## barium strontium titanium oxide (BaSrTi₂O₆) (Pm, No. 6), +1.6% equibiaxial strain in (100)
PBEsol results
elastic strain energy: 3.893 meV/atom
avg. in-plane stress (+ = tension): 3.396 GPa

## MgZn3O4 (P3m1)
r2SCAN results
remark: without LO-TO splitting
ω_max(Γ): 605 1/cm

## Sc3Ga2N5 (C2/m), -0.75% biaxial strain in the (100) plane
PBEsol results
maximum distance from Sc to its first-shell neighbors: 2.257 Å
(100) out-of-plane strain: 0.477 %

## Hg₄S₂SeTe (P1, No. 1), P1 chemical order, 58% hetero-pairs
PET-OMat-S (machine-learned potential) results
G_VRH: 13.61 GPa
polycrystalline Young's modulus (Hill): 36.84 GPa
maximum zone-centre phonon frequency ω_max of the modelled cell: 235.2 1/cm
total energy with respect to the Cm configuration with 46% unlike-atom pairs: -6.858 meV/atom
Poisson's ratio from the Hill-averaged bulk and shear moduli: 0.353
polycrystalline longitudinal sound velocity: 2.853 km/s